Computed values

When ScInGaAlAs4 (Pm) (at 1 GPa) is calculated with PBE0, the calculated smallest direct gap is 2.101 eV.